Simulation summary

compound & case & method & remark & result \\
\hline
amorphous In-Zn oxide (In:Zn = 1:2) & O atom (bonded to 3 In and 1 Zn; 3.52 Å from the defect) at interstitial H (charge -1; as a hydroxyl; nearest metals In at 2.4 Å, Zn at 2.5 Å, Zn at 2.5 Å, In at 2.6 Å and Zn at 3.4 Å) & LAK on r²SCAN geometries & such values missed their lab check; a learned potential made the glass; it may ionize in a larger cell; metals trap two of the electrons, and in HSE06 such forms are almost never as stable as charge +1 & oxygen-17 quadrupolar coupling C_Q -2.36 MHz \\
Ga-Zn-O in the amorphous phase (Ga:Zn at. ratio 5:1) & O atom (bonded to 2 Ga and 1 Zn; 3.29 Å from the defect) at an O vacancy with one H 2.4 Å away (charge -1; as H on metal; the missing O was bonded to 2 Ga and 1 Zn; the metals nearest to the vacant site are Ga at 1.5 Å, Zn at 1.7 Å, Ga at 2.1 Å, Ga at 2.6 Å and Ga at 2.9 Å) & HSE06 on r²SCAN geometries & such values missed their lab check; a learned potential made the glass; metals trap two of the electrons & oxygen-17 quadrupolar coupling C_Q 5.86 MHz \\
amorphous In-Ga-Zn oxide (In:Ga:Zn = 3:2:1) & O atom (bonded to 1 In and 2 Ga; 3.15 Å from the defect) at an O vacancy holding one H (charge -1; as H on metal; the missing O was bonded to 2 In, 1 Ga and 1 Zn; nearest metals Ga at 1.9 Å, Zn at 2.1 Å, In at 2.2 Å, In at 2.4 Å and In at 3.6 Å) & LAK on r²SCAN geometries & such values missed their lab check; a learned potential made the glass; it may ionize in a larger cell; metals trap two of the electrons, and in HSE06 such forms are almost never as stable as charge +1; the sign means little, as η is near 1 & oxygen-17 quadrupolar coupling C_Q 4.01 MHz \\
amorphous 5:1:6 indium-gallium-zinc oxide & O atom (bonded to 1 In and 2 Zn at 1.94 to 2.12 Å), defect-free, melt-quenched sample 7 & r2SCAN meta-GGA & such values missed their lab check; a learned potential made the glass; the sign means little, as η is near 1 & oxygen-17 quadrupolar coupling C_Q 3.68 MHz; electric-field-gradient (EFG) asymmetry η 0.91 \\
In-Zn-O in the amorphous phase (In:Zn at. ratio 1:3) & O atom (bonded to 4 Zn at 1.98 to 2.11 Å), defect-free, melt-quenched sample 5 & HSE06 on r²SCAN geometries & such values missed their lab check; a learned potential made the glass & oxygen-17 quadrupolar coupling C_Q -2.23 MHz \\
amorphous In-Zn oxide (In:Zn = 5:1) & O atom (bonded to 3 In and 1 Zn; to 3 In without the defect; 3.05 Å from the defect) at an O vacancy (charge 0; the missing O was bonded to 4 In; nearest metals In at 1.9 Å, In at 2.3 Å, In at 2.5 Å, In at 2.7 Å and Zn at 3.1 Å) & LAK on r²SCAN geometries & such values missed their lab check; a learned potential made the glass; it may ionize in a larger cell & oxygen-17 quadrupolar coupling C_Q -2.82 MHz \\
amorphous In-Ga-Zn oxide (In:Ga:Zn = 2:1:3) & O atom (bonded to 1 In and 3 Zn at 1.93 to 2.22 Å), defect-free, quenched sample 5 & HSE06 on r²SCAN geometries & such values missed their lab check; a learned potential made the glass & oxygen-17 quadrupolar coupling C_Q -1.72 MHz \\
In-Zn-O in the amorphous phase (In:Zn at. ratio 2:1) & O atom (bonded to 2 In and 2 Zn at 1.97 to 2.17 Å), defect-free, melt-quenched sample 5 & HSE06 on r²SCAN geometries & such values missed their lab check; a learned potential made the glass & oxygen-17 quadrupolar coupling C_Q -1.05 MHz \\
In-Ga-O in the amorphous phase (In:Ga at. ratio 1:2) & O atom (bonded to 3 Ga at 1.87 Å), defect-free, melt-quenched sample 7 & r2SCAN meta-GGA & such values missed their lab check; a learned potential made the glass & oxygen-17 quadrupolar coupling C_Q 6.33 MHz; electric-field-gradient (EFG) asymmetry η 0.23 \\
amorphous Ga-Zn oxide (Ga:Zn = 2:1) & O atom (bonded to 2 Ga and 2 Zn; 2.84 Å from the defect) at an O vacancy (charge 0; the missing O was bonded to 3 Ga; nearest metals Ga at 1.5 Å, Ga at 1.9 Å, Ga at 2.2 Å, Ga at 3.1 Å and Zn at 3.4 Å) & HSE06 on r²SCAN geometries & such values missed their lab check; a learned potential made the glass; includes a lasting rearrangement of the glass & oxygen-17 quadrupolar coupling C_Q 2.99 MHz \\
amorphous In-Ga oxide (In:Ga = 2:1) & O atom (bonded to 3 In and 1 Ga; 2.56 Å from the defect) at an O vacancy holding one H (charge -1; as H on metal; the missing O was bonded to 1 In and 2 Ga; nearest metals Ga at 1.7 Å, Ga at 1.9 Å, In at 1.9 Å, In at 3.2 Å and In at 3.3 Å) & r2SCAN meta-GGA & such values missed their lab check; a learned potential made the glass; it may ionize in a larger cell; metals trap two of the electrons, and in HSE06 such forms are almost never as stable as charge +1 & oxygen-17 quadrupolar coupling C_Q 1.86 MHz; electric-field-gradient (EFG) asymmetry η 0.72 \\
amorphous In-Ga oxide (In:Ga = 1:1) & O atom (bonded to 1 In and 2 Ga; 3.69 Å from the defect) at interstitial H (charge -1; as a hydroxyl; nearest metals Ga at 2.3 Å, Ga at 2.5 Å, In at 2.5 Å, In at 3.2 Å and In at 3.2 Å) & HSE06 on r²SCAN geometries & such values missed their lab check; a learned potential made the glass; metals trap two of the electrons, and in HSE06 such forms are almost never as stable as charge +1; includes a lasting rearrangement of the glass & oxygen-17 quadrupolar coupling C_Q 4.65 MHz \\
amorphous 2:1:2 indium-gallium-zinc oxide & O atom (bonded to 2 In and 2 Zn at 2.03 to 2.22 Å), defect-free, melt-quenched sample 5 & r2SCAN meta-GGA & such values missed their lab check; a learned potential made the glass; the sign means little, as η is near 1 & oxygen-17 quadrupolar coupling C_Q 2.49 MHz; electric-field-gradient (EFG) asymmetry η 0.98 \\
In-Ga-O in the amorphous phase (In:Ga at. ratio 3:1) & O atom (bonded to 3 In and 1 Ga; 2.75 Å from the defect) at interstitial H (charge +1; as a hydroxyl; nearest metals In at 2.6 Å, Ga at 2.6 Å, Ga at 2.7 Å, In at 2.9 Å and In at 2.9 Å) & r2SCAN meta-GGA & such values missed their lab check; a learned potential made the glass & oxygen-17 quadrupolar coupling C_Q 2.86 MHz; electric-field-gradient (EFG) asymmetry η 0.75 \\
In-Ga-O in the amorphous phase (In:Ga at. ratio 1:5) & O atom (bonded to 1 In and 2 Ga; 2.64 Å from the defect) at an O vacancy with one H 2.8 Å away (charge -1; as H on metal; the missing O was bonded to 3 Ga; the metals nearest to the vacant site are Ga at 1.5 Å, Ga at 1.7 Å, Ga at 2.2 Å, Ga at 3.2 Å and Ga at 3.3 Å) & r2SCAN meta-GGA & such values missed their lab check; a learned potential made the glass; metals trap two of the electrons, and in HSE06 such forms are almost never as stable as charge +1 & oxygen-17 quadrupolar coupling C_Q 4.70 MHz; electric-field-gradient (EFG) asymmetry η 0.85 \\
Ga-Zn-O in the amorphous phase (Ga:Zn at. ratio 1:1) & O atom (bonded to 1 Ga and 2 Zn; 2.81 Å from the defect) at an O vacancy holding one H (charge -1; as H on metal; the missing O was bonded to 2 Ga and 1 Zn; nearest metals Ga at 1.9 Å, Zn at 2.1 Å, Ga at 2.6 Å, Zn at 3.0 Å and Zn at 3.1 Å) & LAK on r²SCAN geometries & such values missed their lab check; a learned potential made the glass; metals trap two of the electrons & oxygen-17 quadrupolar coupling C_Q 3.80 MHz \\
amorphous 1:3:6 indium-gallium-zinc oxide & O atom (bonded to 4 Zn; 3.88 Å from the defect) at an O vacancy (charge +2; the missing O was bonded to 1 In, 1 Ga and 2 Zn; nearest metals Ga at 2.2 Å, Zn at 2.2 Å, Zn at 2.3 Å, In at 2.5 Å and Zn at 2.9 Å) & LAK on r²SCAN geometries & such values missed their lab check; a learned potential made the glass & oxygen-17 quadrupolar coupling C_Q 1.55 MHz \\
amorphous 1:4:1 indium-gallium-zinc oxide & O atom (bonded to 1 In, 1 Ga and 1 Zn; 3.35 Å from the defect) at interstitial H (charge -1; as a hydroxyl; nearest metals Ga at 2.4 Å, Ga at 2.4 Å, Ga at 2.5 Å, In at 2.6 Å and Ga at 2.8 Å) & r2SCAN meta-GGA & such values missed their lab check; a learned potential made the glass; metals trap two of the electrons, and in HSE06 such forms are almost never as stable as charge +1; includes a lasting rearrangement of the glass & oxygen-17 quadrupolar coupling C_Q 3.28 MHz; electric-field-gradient (EFG) asymmetry η 0.73 \\
Ga$_{2}$O$_{3}$ in the amorphous phase & O atom (bonded to 3 Ga; 3.03 Å from the defect) at interstitial H (charge -1; as H on metal; nearest metals Ga at 1.6 Å, Ga at 1.8 Å, Ga at 3.3 Å, Ga at 3.3 Å and Ga at 3.4 Å) & HSE06 on r²SCAN geometries & such values missed their lab check; a learned potential made the glass; usually not the lowest form at this charge & oxygen-17 quadrupolar coupling C_Q 4.82 MHz \\
low-density amorphous InGaZnO$_{4}$ (5.53 g/cm³) & O atom (bonded to 1 In and 2 Ga; 3.24 Å from the defect) at an O vacancy (charge 0; the missing O was bonded to 2 In and 2 Ga; nearest metals Ga at 1.8 Å, In at 1.9 Å, Ga at 2.4 Å, In at 2.6 Å and Ga at 3.4 Å) & HSE06 on r²SCAN geometries & such values missed their lab check; a learned potential made the glass & oxygen-17 quadrupolar coupling C_Q 6.33 MHz \\
amorphous 4:2:3 indium-gallium-zinc oxide & O atom (bonded to 1 In and 2 Zn; 2.76 Å from the defect) at an O vacancy with one H 2.8 Å away (charge -1; as H on metal; the missing O was bonded to 3 In; the metals nearest to the vacant site are In at 1.9 Å, In at 2.0 Å, In at 2.5 Å, In at 3.1 Å and In at 3.2 Å) & LAK on r²SCAN geometries & such values missed their lab check; a learned potential made the glass; metals trap two of the electrons, and in HSE06 such forms are almost never as stable as charge +1 & oxygen-17 quadrupolar coupling C_Q 5.34 MHz \\
amorphous In-Ga-Zn oxide (In:Ga:Zn = 3:1:1) & O atom (bonded to 3 In and 1 Zn; 2.63 Å from the defect) at an O vacancy holding two H (charge +2; as one H on metal and a hydroxyl; the missing O was bonded to 4 In; nearest metals In at 2.1 Å, In at 2.5 Å, In at 2.6 Å, In at 3.1 Å and In at 3.7 Å) & HSE06 on r²SCAN geometries & such values missed their lab check; a learned potential made the glass & oxygen-17 quadrupolar coupling C_Q 2.47 MHz \\
Ga-Zn-O in the amorphous phase (Ga:Zn at. ratio 1:5) & O atom (bonded to 1 Ga and 3 Zn; to 1 Ga and 2 Zn without the defect; 3.08 Å from the defect) at interstitial H (charge -1; as H on metal; nearest metals Zn at 1.5 Å, Zn at 2.0 Å, Zn at 2.7 Å, Zn at 2.8 Å and Zn at 3.0 Å) & r2SCAN meta-GGA & such values missed their lab check; a learned potential made the glass; usually not the lowest form at this charge & oxygen-17 quadrupolar coupling C_Q 3.78 MHz; electric-field-gradient (EFG) asymmetry η 0.24 \\
amorphous 2:1:1 indium-gallium-zinc oxide & O atom (bonded to 2 Ga and 2 Zn at 1.87 to 2.31 Å), defect-free, melt-quenched sample 8 & r2SCAN meta-GGA & such values missed their lab check; a learned potential made the glass & oxygen-17 quadrupolar coupling C_Q -3.05 MHz; electric-field-gradient (EFG) asymmetry η 0.79 \\
amorphous 2:3:1 indium-gallium-zinc oxide & O atom (bonded to 1 In and 2 Ga; 2.58 Å from the defect) at interstitial H (charge -1; as H on metal; nearest metals In at 1.8 Å, Zn at 1.9 Å, Ga at 2.3 Å, In at 2.6 Å and In at 3.5 Å) & LAK on r²SCAN geometries & such values missed their lab check; a learned potential made the glass; usually not the lowest form at this charge; includes a lasting rearrangement of the glass & oxygen-17 quadrupolar coupling C_Q 5.09 MHz \\
amorphous 1:1:4 indium-gallium-zinc oxide & O atom (bonded to 3 Zn; 3.73 Å from the defect) at an O vacancy with one H 2.9 Å away (charge -1; as H on metal; the missing O was bonded to 4 Zn; the metals nearest to the vacant site are Zn at 1.1 Å, Zn at 1.6 Å, Zn at 2.2 Å, Zn at 3.2 Å and Zn at 3.3 Å) & r2SCAN meta-GGA & such values missed their lab check; a learned potential made the glass; metals trap two of the electrons, and in HSE06 such forms are almost never as stable as charge +1; includes a lasting rearrangement of the glass & oxygen-17 quadrupolar coupling C_Q 4.19 MHz; electric-field-gradient (EFG) asymmetry η 0.34 \\
In-Zn-O in the amorphous phase (In:Zn at. ratio 1:1) & O atom (bonded to 1 In and 2 Zn; 3.20 Å from the defect) at an O vacancy (charge +2; the missing O was bonded to 1 In and 2 Zn; nearest metals Zn at 2.1 Å, Zn at 2.1 Å, In at 2.5 Å, In at 3.4 Å and Zn at 3.5 Å) & r2SCAN meta-GGA & such values missed their lab check; a learned potential made the glass & oxygen-17 quadrupolar coupling C_Q -3.28 MHz; electric-field-gradient (EFG) asymmetry η 0.80 \\